Computed values

According to DD-PBE0 on HSE06 geometries, the Sc_Zr–Sc_Zr complex in m-zirconium dioxide (charge -1, spin 1/2, about C1 symmetry, nucleus: O with 3 Zr at 2.05 to 2.20 Å, 2.72 Å from the atom with the most spin) (remark: this charge is never the stable one) has an isotropic part of the ¹⁷O hyperfine tensor of -9.70 MHz, a uniaxial hyperfine constant b of the oxygen-17 nucleus (A∥ = a + 2b) of -8.83 MHz, a ¹⁷O CQ of -1.36 MHz and a site spin magnetisation (Voronoi-cell integration) of 0.050 electrons. According to hybrid DFT (HSE06), the La_Al–C_O complex in alpha-aluminum oxide (space group R3̄c, no. 167) (charge -1, spin 1/2, about C1 symmetry, nucleus: O with 4 Al at 1.84 to 2.04 Å, 2.68 Å from the atom with the most spin) has an isotropic part of the ¹⁷O hyperfine tensor of -22.6 MHz, a uniaxial hyperfine constant b of the oxygen-17 nucleus (A∥ = a + 2b) of -5.87 MHz, a ¹⁷O CQ of 2.81 MHz, an asymmetry parameter of the electric-field-gradient (EFG) tensor of 0.49, a site spin magnetisation (Voronoi-cell integration) of 0.038 electrons and an atomic s spin population ρs (PAW sphere) of 0.003 electrons. At the hybrid DFT (HSE06) level, the V_O–Y_Hf complex in o-hafnia (space group Pca2₁, no. 29) (charge +2, spin 1/2, on the O site with 3 Hf at a mean 2.10 Å, about C1 symmetry, nucleus: O with 3 Hf at 2.05 to 2.33 Å and 1 O at 2.30 Å, 2.3 Å from the atom with the most spin) (remark: the electron may be partly the host's own) shows an isotropic part of the ¹⁷O hyperfine tensor of -46.1 MHz, a uniaxial hyperfine constant b of the oxygen-17 nucleus (A∥ = a + 2b) of -59.0 MHz, a ¹⁷O CQ of -5.85 MHz, an asymmetry parameter of the electric-field-gradient (EFG) tensor of 0.35, a site spin magnetisation (Voronoi-cell integration) of 0.362 electrons and an atomic s spin population ρs (PAW sphere) of 0.008 electrons.